Computed values

We ran DFT-PBEsol on Cd₃SeTe₂ (space group I-4m2, no. 119) (+1.6% biaxial strain in the (001) plane) and found that its strain normal to the (001) plane is -2.303 %.
When Ba4Hf3ZrO10S2 (space group P4mm) (+1% biaxial strain in the (001) plane) is calculated with DFT-PBE, the strain normal to the (001) plane is -0.610 %.
When Cu₂S (dicopper sulfide) (space group I4₁/amd, no. 141) (+0.75% biaxial strain in the (001) plane) is calculated with DFT-PBEsol, the strain normal to the (001) plane is -0.952 %.
We ran DFT-PBEsol on AlAsO₄ (aluminum orthoarsenate) (space group I-4, no. 82) (+0.8% biaxial strain in the (001) plane) and found that its strain normal to the (001) plane is -0.584 %.
We ran DFT-r2SCAN on tetragonal Ruddlesden-Popper Sr₃Hf₂O₇ (space group I4/mmm, no. 139) (-0.8% biaxial strain in the (001) plane) and found that its strain normal to the (001) plane is 0.448 %.
When ScPb₂NbO₆ (space group Amm2, no. 38) (+1% biaxial strain in the (001) plane) is calculated with DFT-PBEsol, the strain normal to the (001) plane is -0.772 %.
We ran DFT-PBE on WO₃ (tungstia) (space group P-42₁m, no. 113) (+1.5% biaxial strain in the (001) plane) and found that its strain normal to the (001) plane is -2.223 %.
We ran DFT-PBEsol on NiAl₇ (space group I4/mmm, no. 139) (+1.2% biaxial strain in the (001) plane) and found that its strain normal to the (001) plane is -0.507 %.
When ordered Ni₃Ga₀.₅Al₀.₅ (space group P4/mmm, no. 123) (+2% biaxial strain in the (001) plane) is calculated with DFT-PBEsol, the strain normal to the (001) plane is -2.659 %.
We ran DFT-r2SCAN on MoSi2-type Hf₂Cu (space group I4/mmm, no. 139) (+0.8% biaxial strain in the (001) plane) and found that its strain normal to the (001) plane is -0.860 %.
When ordered PbZr₀.₅Ti₀.₅O₃ (space group I4/m, no. 87) (+1.2% biaxial strain in the (001) plane) is calculated with DFT-PBEsol, the strain normal to the (001) plane is -0.884 %.
We ran DFT-PBEsol on Ca₄PSbO (space group I4mm, no. 107) (+1.6% biaxial strain in the (001) plane) and found that its strain normal to the (001) plane is -0.937 %.
When LiPN2 (space group I-42d) (-1% biaxial strain in the (001) plane) is calculated with DFT-PBE, the strain normal to the (001) plane is 1.099 %.
We ran DFT (LDA) on MnFeNi₆ (space group P4/mmm, no. 123) (-0.8% biaxial strain in the (001) plane) and found that its strain normal to the (001) plane is 0.906 %.
When LiInO₂ (lithium indate) (space group P4/nmm, no. 129) (-0.75% biaxial strain in the (001) plane) is calculated with PBE+D3(BJ), the strain normal to the (001) plane is 0.503 %.
We ran DFT-PBEsol on NaYAsBr (space group P4/mmm, no. 123) (-1% biaxial strain in the (001) plane) and found that its strain normal to the (001) plane is 0.343 %.
We ran DFT-r2SCAN on Cu₃Se₂ (space group P-42₁m, no. 113) (+1% biaxial strain in the (001) plane) and found that its strain normal to the (001) plane is -1.209 %.
We ran DFT-PBE on La₂Sb (space group I4/mmm, no. 139) (-1% biaxial strain in the (001) plane) and found that its strain normal to the (001) plane is 0.628 %.
When SiO2 (space group C2221) (-2% biaxial strain in the (001) plane) is calculated with DFT-r2SCAN (remark: doubtful), the strain normal to the (001) plane is 0.072 %.
When chalcopyrite silver gallium disulfide (space group I-42d, no. 122) (-1% biaxial strain in the (001) plane) is calculated with DFT (LDA), the strain normal to the (001) plane is 1.478 %.
We ran DFT-PBE on tetragonal perovskite strontium hafnium oxide (-0.8% biaxial strain in the (001) plane) and found that its strain normal to the (001) plane is 0.419 %.
When IrMn (space group P4/mmm, no. 123) (+2.4% biaxial strain in the (001) plane) is calculated with DFT-PBEsol, the strain normal to the (001) plane is -1.920 %.
We ran DFT-PBE on MnGa₂Se₄ (manganese selenogallate) (space group I-42m, no. 121) (-1.6% biaxial strain in the (001) plane) and found that its strain normal to the (001) plane is 1.529 %.
When SrPbZr₂O₆ (space group I-42m, no. 121) (+1.5% biaxial strain in the (001) plane) is calculated with DFT-PBEsol, the strain normal to the (001) plane is -0.857 %.
We ran rev-vdW-DF2 on CoSbO3 (space group P4mm) (+0.8% biaxial strain in the (001) plane) and found that its strain normal to the (001) plane is -0.721 %.
We ran DFT-PBE on LaAgTi2O6 (space group P4/mmm) (+2.4% biaxial strain in the (001) plane) and found that its strain normal to the (001) plane is -1.892 %.
We ran DFT-PBE on CeCu₂Ge₂ (space group I4/mmm, no. 139) (+1.5% biaxial strain in the (001) plane) and found that its strain normal to the (001) plane is -1.526 %.
We ran DFT-PBEsol on V₂Al₅ (space group P4/mbm, no. 127) (+0.5% biaxial strain in the (001) plane) and found that its strain normal to the (001) plane is -0.165 %.
When CrTaO₄ (chromium(III) tantalate) (space group I4₁md, no. 109) (+1% biaxial strain in the (001) plane) is calculated with DFT-PBEsol, the strain normal to the (001) plane is -0.737 %.
We ran DFT-r2SCAN on MnPt₅Ni₆ (space group P4/mmm, no. 123) (-1% biaxial strain in the (001) plane) and found that its strain normal to the (001) plane is 1.465 %.
When Ni₁₁Ge₂Te₄ (space group P4mm, no. 99) (+2% biaxial strain in the (001) plane) is calculated with rVV10, the strain normal to the (001) plane is -2.750 %.
When RuIrGeSi (space group P4mm, no. 99) (+1% biaxial strain in the (001) plane) is calculated with DFT-PBEsol, the strain normal to the (001) plane is -1.137 %.